Simulation summary

## tetragonal BaPt₂As₂ [I4/mmm]
SCAN+rVV10 results
density of states N(E) averaged over approximately E_F ± 0.2 eV: 0.434 states/eV per atom

## PtAl4Si [R-3m]
PET-OMAD-S (machine-learned potential) results
elastic stiffness coefficient c44: 35.85 GPa
Poisson's ratio (Hill): 0.316
polycrystalline longitudinal elastic wave velocity v_l: 5.421 km s⁻¹
polycrystalline shear wave velocity: 2.810 km s⁻¹
elastic Debye temperature θ_D: 362.1 K

## Ti3NbCu2 [P4/mmm], on the lattice of Ti3NbPd2
WC results
net spin moment: 0.16 μB/atom

## monoclinic HgAl₂PbCl₄ [C2/m]
DFT (PBEsol) results
formation energy: -0.78 eV atom⁻¹

## monoclinic RbAgAlF₆ [C2]
PBEsol+D3(BJ) results
remark: doubtful: the average over energy may be far from the value at the Fermi level itself, and can even change the other way
density of states N(E) averaged over approximately E_F ± 0.2 eV: 0.701 states/eV per atom

## tetragonal Sc₂SiO₅ [I4₁/amd]
GW (G0W0 from PBEsol) results
calculated lowest direct bandgap: 5.375 eV

## rhombohedral CsNS₃ [R3m]
HSE06 hybrid DFT results
m_h* (harmonic average over directions): 1.548 m0
elastic stiffness coefficient c11: 16.96 GPa
elastic stiffness coefficient c12: 7.07 GPa
elastic stiffness coefficient c13: 1.30 GPa
elastic stiffness coefficient c33: 5.93 GPa

## tetragonal Sc₂MoO₆ [I4̄2m]
PET-OMat-S (machine-learned potential) results
elastic stiffness coefficient c44: 48.22 GPa
Poisson's ratio (Hill): 0.332
polycrystalline longitudinal elastic wave velocity v_l: 7.148 km s⁻¹
polycrystalline shear wave velocity: 3.586 km s⁻¹
elastic Debye temperature θ_D: 517.2 K

## MoIr5 [Cmmm], at 8 GPa
AM05 results
density of states N(E) averaged over approximately E_F ± 0.2 eV: 0.716 states/eV per atom

## orthorhombic ZrAlB₄ [Pmmm], 1/1 superlattice
r2SCAN meta-GGA results
dimensionless electron–phonon coupling λ_el-ph: 0.353
electronic mean free path at room temperature: 16.52 nm

## rhombohedral Sc₂PN [R3̄m]
optB88-vdW results
volume: 14.7 Å³ per atom

## Sr2Ge3Al5 [P-4m2]
r2SCAN meta-GGA results
volumetric mass density: 3.933 g/cm³
average nearest-neighbour interatomic distance: 2.795 Å
unit cell dimension a: 4.620 Å
lattice constant c: 10.45 Å
average first-shell bond length around the Ge site: 2.623 Å

## monoclinic ordered K₀.₂₅Na₀.₂₅Li₀.₅BeP [C2/m]
r²SCAN+rVV10 results
volume: 16.3 Å³ per atom

## hexagonal Rb₃AgTe [P6₃/m], at the lattice parameters of Cs₃AgTe
DFT (PBEsol) results
remark: without LO-TO splitting
highest-frequency Γ mode without LO–TO splitting: 153 cm^-1

## Pt2Cu3Ni3 [Fmmm]
rev-vdW-DF2 results
net spin moment: 0.12 μB/atom

## tetragonal Sc₂Zr₂Au [I4/mmm]
MACE-MPA-0 (machine-learned potential) results
formation energy: -0.30 eV atom⁻¹

## orthorhombic Ta₄CN₃ [Cmm2]
DFT (PBEsol) results
volume: 10.8 Å³ per atom

## trigonal HfSTe [P3m1]
DFT-LDA results
density of states N(E) averaged over approximately E_F ± 0.2 eV: 0.278 states/eV per atom

## Ag3Co [I4/mmm]
DFT (PBEsol) results
remark: not the ground state; doubtful: differences from other cells or methods may come from unequal k-meshes, smearings or other settings; without LO-TO splitting
highest-frequency Γ mode without LO–TO splitting: 203 cm^-1

## ZnIn2HfO6 [R3]
r2SCAN meta-GGA results
frequency of the lowest Γ-point optical mode (negative values denote imaginary frequencies): 108.0 cm^-1
average high-frequency dielectric constant: 4.350
long-wavelength index of refraction (isotropic average): 2.086
birefringence Δn (n_e − n_o): -0.074

## rhombohedral Cs₂Rb₂BeP₂ [R3̄m]
BEEF-vdW results
calculated E_g: 0.80 eV

## rhombohedral CsRbK₂ZnSb₂ [R3m]
DFT (PBEsol) results
elastic Debye temperature θ_D: 105.4 K

## trigonal MgPb₂SSe₂ [P3m1]
DFT (PBEsol) results
remark: doubtful: the gap is so narrow that the bands may be inverted
average electron effective mass: 0.23 m0

## Al5P2AsN2 [I-4m2]
HISS results
B_0: 127 GPa

## tetragonal ordered Mg₀.₅Cd₀.₅O [I4̄2d]
DFT-LDA results
remark: doubtful: it includes the strain energy of another functional's geometry
energy difference ΔE with respect to the R3̄m phase: 63.17 meV atom⁻¹

## V3Mo3Au2 [R32]
DFT (PBEsol) results
elastic Debye temperature θ_D: 357.2 K

## tetragonal YC₂ [I4/mmm], +2% strain applied along the [110] axis
HISS results
density of states N(E) averaged over approximately E_F ± 0.2 eV: 0.217 states/eV per atom
average v_F: 10.71 10⁵ m/s
strain energy per atom: 3.377 meV atom⁻¹
uniaxial stress σ (positive in tension): 3.765 GPa

## MgGa2GeN4 [Pm], on the lattice of MgAl2GeN4
r2SCAN meta-GGA results
average nearest-neighbour interatomic distance: 1.869 Å
average Ga-site bond length (4 nearest neighbors): 1.929 Å

## tetragonal Ti₂Ir₃Ga [P4/mmm]
HSE06 hybrid DFT results
remark: doubtful: the cell is unstable against strain in DFT
elastic stiffness coefficient c11: 111.7 GPa
elastic stiffness coefficient c12: 464.1 GPa
elastic stiffness coefficient c13: 148.1 GPa
elastic stiffness coefficient c33: 465.2 GPa
elastic stiffness coefficient c44: 91.30 GPa

## orthorhombic ordered AlAs₀.₆Sb₀.₄ [Imm2], biaxially strained by +3% in the (001) plane
DFT (PBEsol) results
strain energy per atom: 12.41 meV atom⁻¹
direction-averaged in-plane stress σ_ip (positive for tension): 2.556 GPa

## tetragonal Cs₂GeCl₅I [I4mm]
PBEsol+D3 results
volume: 31.2 Å³ per atom

## tetragonal SrAg₂GaSi [I4mm]
DFT (PBEsol) results
B_0: 74 GPa